LiSbF6 in R-3, (10-10) surface, 4.5 Å film by DFT-r2SCAN => VBM depth below vacuum 7.71 eV
Ca2Rh2Zn in C2/c, monoclinic by DFT-PBEsol => formation enthalpy -0.39 eV atom⁻¹
CuIn3(010) surface in P2_1/m, monoclinic, thickness t = 7.9 Å by BEEF-vdW (remark: doubtful: it includes the strain energy of another functional's geometry) => surface energy γ 0.58 J/m^2
ScTiTaO6(100) surface in P4_2nm, tetragonal, thickness t = 4.7 Å by DFT-HSE06 => calculated bandgap energy 5.04 eV
ordered Li2TlAlSe0.5S3.5 in P1, triclinic by B1WC (remark: doubtful: it includes the strain energy of another functional's geometry) => mixing energy relative to Li2TlAlSe4 and Li2TlAlS4 in the I-4 structure 1.714 meV atom⁻¹
MoIr2Rh4Ga in P4/mmm, tetragonal by DFT-r2SCAN => K0 286 GPa
Ti2Ir2CoCuAl2 in P-4m2, tetragonal, neutral vacancy on the iridium sublattice (V(Ir)) (site 2 of 2), supercell of 32 atoms by DFT-r2SCAN => average outward relaxation of the first-neighbor shell around the defect -0.044 Å, largest displacement magnitude among host-lattice atoms 0.055 Å
Ag4Al3(11-20) surface in R3m, rhombohedral, thickness t = 4.4 Å by DFT-PBEsol (remark: doubtful) => mean density of states in a window of roughly ±0.2 eV centred on EF 0.468 states/eV per atom
CaMgYZn(110) surface in F-43m, cubic, thickness t = 7.8 Å by DFT-r2SCAN => calculated bandgap energy 0.00 eV
La2IrGe, (100) film, about 11 Å thick (on the ordered crystal's own axes), with Sc for the outermost La by rVV10 => mean density of states in a window of roughly ±0.2 eV centred on EF 1.150 states/eV per atom
ringwoodite (Mg2SiO4), cobalt dopant on a magnesium site (Co(Mg)), site fraction 1/16 by DD-RSH-CAM (remark: doubtful) => calculated largest energy gap near the Fermi level 4.406 eV [measured: undoped Mg2SiO4 (forsterite, Pnma): band gap 7.8 eV]
Sc2Se2Te(100) surface in Immm, orthorhombic, thickness t = 7.8 Å by HSEsol => VBM depth below vacuum 5.35 eV